Calculated properties

MgRuN2 [R3m, No. 160] was studied in PBE, where its lowest optical phonon at the zone centre (negative if imaginary) equals 99.56 cm⁻¹.
Within PBE, Zr substituting for Ta in TiTaSi2 [R-3m] (25% Zr) is found to have a density of states within about 0.4 eV of the Fermi level of 0.518 states/eV per atom.
Within PBEsol, Na8Tl2ClF7Br2 [Pm, No. 6] is found to have a density of 4.328 g/cm³, a mean distance to the nearest neighbour of 2.447 Å, a lattice constant a of 6.206 Å, a lattice constant b of 3.596 Å, a lattice constant c of 16.00 Å and a β of the conventional cell of 98.31 °.
Within LDA, ordered In0.8Al0.2P0.6As0.4 [R3m, No. 160] is found to have a transverse speed of sound in a polycrystal of 2.613 km/s and an elastic Debye temperature of 297.6 K.